Calculated properties

Q: What does PBEsol on rescaled r²SCAN geometries (VASP) give for Sc vacancy at an APB lying on the (111) plane in cubic ScAl3 (Pm-3m, no. 221) (with a 1/2[1-10] translation across the fault, measured from the value at its bulk site) (remark: not checked against measurements)?
A: The site energy at 1.2 Å from the fault center with 11 Al and 1 Sc neighbors is 0.028 eV and the E_seg (3.5 Å from the fault midplane, coordinated by 12 Al) is 0.024 eV.

Task: estimate the PBEsol on rescaled r²SCAN geometries (VASP) result for copper on a cadmium site at an I2-type (0001) stacking fault in hexagonal CdSe (P63mc, no. 186) (net charge -1, measured from its energy in the bulk on whichever side of the polar fault is lower in energy) (remark: not checked against measurements; uncertain by about 0.01 eV from the potential step across the fault).
Answer: site energy at 0.4 Å from the fault center toward the cation face (cubic stacking) 0.003 eV, segregation energy E_seg (negative if favorable) in locally cubic stacking, 3.1 Å from the fault center on the anion-face side 0.028 eV and E_seg (hexagonal stacking, 4.0 Å from the fault midplane toward the cation face) -0.001 eV